1. the gas-phase reaction Mo(PhEt)(CO)3 → Mo(PhEt)(CO)2 + CO, PhEt: ethylbenzene: CCSD(T)//PBE0-D3(BJ) bond dissociation enthalpy at 298 K 210.9 kJ/mol
2. the gas-phase reaction Ir(EtCp)(CO)2 → Ir(EtCp)(CO) + CO: r2SCAN-D4//PBE0-D3(BJ) (remark: not checked against measurements; a ground state's spin is unsure) bond dissociation enthalpy at 298 K 297.4 kJ/mol
3. gas-phase reaction AlH2(NHMe) → AlH2 + NHMe: ωB97M-V//PBE0-D3(BJ) (remark: not checked against measurements) bond dissociation enthalpy at 298 K 431.1 kJ/mol, Gibbs energy of reaction at 298 K and 1 bar 382 kJ/mol, Gibbs energy of reaction at 500 K and 1 bar 348 kJ/mol, Gibbs energy of reaction at 700 K and 1 bar 315 kJ/mol
4. gas-phase reaction MoO2Cl2(NH2Me) → MoO2Cl2 + MeNH2: PBE0-D3(BJ) (remark: this method missed its lab check) bond dissociation enthalpy at 298 K 85.0 kJ/mol, reaction entropy at 298 K and 1 bar 167 J/(mol K)
5. gas-phase reaction B(OH) → B + OH: ωB97M-V//PBE0-D3(BJ) in PySCF (remark: not checked against measurements) bond dissociation enthalpy at 298 K 665.6 kJ/mol
6. gas-phase reaction CoF2 → CoF + F: PBE0-D3(BJ) bond dissociation enthalpy at 298 K 521.8 kJ/mol, reaction entropy at 298 K and 1 bar 130 J/(mol K)
7. the gas-phase reaction Cu(hfac)(NH3) → Cu(hfac) + NH3, hfac: hexafluoroacetylacetonato: CCSD(T)//PBE0-D3(BJ) bond dissociation enthalpy at 298 K 141.8 kJ/mol
8. the gas-phase reaction Hf(tBu)(OMe)3 → Hf(OMe)3 + tBu: ωB97M(2)//PBE0-D3(BJ) (remark: not checked against measurements) bond dissociation enthalpy at 298 K 278.1 kJ/mol
9. the gas-phase reaction Cr(CO)5(thf) → Cr(CO)5 + THF, thf: tetrahydrofuran: r2SCAN-D4//PBE0-D3(BJ) (remark: this method missed its lab check) bond dissociation enthalpy at 298 K 103.5 kJ/mol
10. gas-phase reaction SiCl3(StBu) → SiCl3 + StBu: r2SCAN-D4//PBE0-D3(BJ) (remark: not checked against measurements) bond dissociation enthalpy at 298 K 342.1 kJ/mol
11. gas-phase reaction Ni(CO)3(CNMe) → Ni(CO)3 + CNMe, CNMe: methyl isocyanide: ωB97M(2)//PBE0-D3(BJ) (remark: this method missed its lab check) bond dissociation enthalpy at 298 K 174.5 kJ/mol
12. gas-phase reaction Ti(NMe2)3(OAc) → Ti(NMe2)3 + OAc: ωB97M(2)//PBE0-D3(BJ) (remark: not checked against measurements) bond dissociation enthalpy at 298 K 498.3 kJ/mol
13. gas-phase reaction Nb(O)Me3 → Nb(O)Me2 + Me: ωB97M-V//PBE0-D3(BJ) (remark: not checked against measurements; a structure keeps a stray imaginary mode) bond dissociation enthalpy at 298 K 302.7 kJ/mol, Gibbs energy of reaction at 298 K and 1 bar 259 kJ/mol, Gibbs energy of reaction at 500 K and 1 bar 227 kJ/mol, Gibbs energy of reaction at 700 K and 1 bar 195 kJ/mol
14. the gas-phase reaction InF3(NH3) → InF3 + NH3: r2SCAN-D4//PBE0-D3(BJ) (remark: this method missed its lab check) bond dissociation enthalpy at 298 K 139.2 kJ/mol
15. gas-phase reaction VI4 → VI3 + I: ωB97M-V//PBE0-D3(BJ) (remark: unsure, as CCSD(T) disagrees) bond dissociation enthalpy at 298 K 129.0 kJ/mol, Gibbs energy of reaction at 298 K and 1 bar 85 kJ/mol, Gibbs energy of reaction at 500 K and 1 bar 53 kJ/mol, Gibbs energy of reaction at 700 K and 1 bar 22 kJ/mol
16. gas-phase reaction AlH2(OMe) → AlH(OMe) + H: ωB97M(2)//PBE0-D3(BJ) (remark: not checked against measurements) bond dissociation enthalpy at 298 K 355.5 kJ/mol